Simulation summary

SrFePt in Imma | GGA-PBE (remark: doubtful: it includes the strain energy of another functional's geometry) | heat of formation: -0.2 eV/atom
ZrPb2O6 in C222 | PW91 (remark: doubtful: it includes the strain energy of another functional's geometry) | heat of formation: -1.4 eV/atom
Sc2Ru3Fe3C2 in P-4m2 | r2SCAN meta-GGA (remark: doubtful) | heat of formation: -0.2 eV/atom
CuAu-ordered Al0.5Ga0.5N | SevenNet-0 (machine-learned potential) | heat of formation: -1.0 eV/atom
Sr2NbSnO6 in P4/mmm | GGA-PBE (remark: doubtful: it includes the strain energy of another functional's geometry) | heat of formation: -2.5 eV/atom
SiSn in F-43m | r2SCAN meta-GGA (remark: doubtful: it includes the strain energy of another functional's geometry) | heat of formation: 0.2 eV/atom
Nb3W3Co6Pt in Cm | PET-OMat-S (machine-learned potential) | heat of formation: -0.1 eV/atom
GeInSbS4 in R3m | rVV10 | heat of formation: -0.5 eV/atom
GaAl5 in C2/m | optB88-vdW (remark: doubtful: it includes the strain energy of another functional's geometry) | heat of formation: 0.0 eV/atom
NaZn2Al2 in I4/mmm | GGA-PBEsol | heat of formation: 0.1 eV/atom
ordered Ga0.25Al0.75As0.75Sb0.25 in R3m | PET-MAD-S 1.6+D3(BJ) (machine-learned potential) | heat of formation: -0.4 eV/atom
Re3SnC in Pm-3m | PET-OMat-S (machine-learned potential) | heat of formation: 0.5 eV/atom
BaSrCdAs2 in P3m1 | PET-MAD-S 1.6 (machine-learned potential) | heat of formation: -1.0 eV/atom
NbP in P63/mmc | GGA-PBE | heat of formation: -0.7 eV/atom
Na4ZnPAs in R3m | MACE-MPA-0 (machine-learned potential) | heat of formation: -0.4 eV/atom
SnSSe in P63mc | PET-OMat-S+D3(BJ) (machine-learned potential) | heat of formation: -0.4 eV/atom